Computed values

Crystal	Symmetry	System	Method	Remark	Formation enthalpy [eV]
monoclinic GaAlAs₂	P2/m	neutral As-on-Ga antisite, pure-element reservoirs, 32-atom supercell	SevenNet-0 (machine-learned potential)	-	0.8
cubic LiNiAl₂	Fm3̄m	neutral missing Ni atom, pure-element reservoirs, 32-atom supercell	GGA-PBE	-	2.5
AlB2-type HfB2	P6/mmm	neutral B vacancy, 24-atom cell, Hf-rich	MS2	doubtful: it includes the strain energy of another functional's geometry	2.3
rhombohedral Zn₂SnGeO₆	R3	neutral missing Ge atom, pure-element reservoirs, 40-atom supercell	MACE-MPA-0+D3(BJ) (machine-learned potential)	-	9.8
orthorhombic HfTiSi₄	Amm2	neutral missing Ti atom, biaxially strained by -2.4% in the (010) plane (ordered-cell indices), supercell of 30 atoms, chemical potentials of the pure elements	GGA-PBE	-	2.5
kyanite (Al₂SiO₅)	-	neutral Al-on-Si antisite (site 1 of 2), pure-element reservoirs, 32-atom supercell	r²SCAN	-	2.5
trigonal VTaNbC₃	P3m1	neutral missing vanadium atom, pure-element reservoirs, 24-atom supercell	r²SCAN	-	4.4
BiSb₃SeTe₅	-	neutral missing Te atom (site 2 of 5) in a sheet, pure-element reservoirs, 20-atom supercell	DFT-LDA	doubtful: it includes the strain energy of another functional's geometry	1.3
LaCrAsS	P4/nmm	neutral Cr-on-As antisite, 32-atom cell, from the pure elements	GGA-PBEsol	-	4.0
L12 Ni3Fe	Pm-3m	neutral H interstitial, 32-atom cell, Fe-rich	GGA-PBE	-	0.1
rhombohedral scandium orthoaluminate	R3c	neutral interstitial H, pure-element reservoirs, 70-atom supercell	r²SCAN	-	3.6
tetragonal BaAl₄	I4/mmm	neutral missing Al atom (4-fold site), 25-atom host supercell, Ba-rich regime	PBE+D4	doubtful: it includes the strain energy of another functional's geometry	1.1
monoclinic Sn₃Ge₂SiN₈	Pm	neutral Sn self-interstitial, pure-element reservoirs, 28-atom supercell	GGA-PBEsol	-	2.2
orthorhombic Li₂AgAlN₂	Pmn2₁	neutral interstitial H, pure-element reservoirs, 24-atom supercell	MACE-MPA-0 (machine-learned potential)	-	-0.5
trigonal MgZnO₂	P3m1	neutral missing Zn atom, referenced to the elemental phases, 36 atoms per supercell, biaxial ε∥ = -1% in (0001)	GGA-PBE	-	5.5
TiNbO4	P-421m	neutral Ti-on-Nb antisite, 24-atom cell, from the pure elements	GGA-PBE	-	-1.6
orthorhombic WMo₂Si₆	C222	neutral missing W atom, pure-element reservoirs, 36-atom supercell	r²SCAN	-	2.7
hexagonal GeSiCSn	P6₃mc	neutral missing C atom, pure-element reservoirs, 32-atom supercell	r²SCAN	-	0.3
orthorhombic Sn₂GeSiO₈	Cmm2	neutral missing O atom (site 2 of 4), pure-element reservoirs, 24-atom supercell	GGA-PBE	-	3.7
tetragonal GeSi₅	I4̄m2	neutral missing Ge atom, 30-atom host supercell, Ge-rich regime	MS2	doubtful: it includes the strain energy of another functional's geometry	4.0
211 MAX phase Nb₂AlC	-	neutral Nb self-interstitial, pure-element reservoirs, 32-atom supercell	GGA-PBEsol	-	3.3
tetragonal Pb₂SSe	P4/nmm	neutral missing S atom, pure-element reservoirs, 32-atom supercell	DFT-LDA	doubtful: it includes the strain energy of another functional's geometry	2.7
hexagonal Zr₂RuC	P6₃/mmc	neutral Zr self-interstitial, pure-element reservoirs, 32-atom supercell	r²SCAN	doubtful: the cell's symmetry or starting geometry may have kept it from a lower structure	3.0
tetragonal Ba₂ZrTiO₆	P4mm	neutral missing Ti atom, pure-element reservoirs, 40-atom supercell	r2SCAN+D3(BJ)-ATM	-	16.9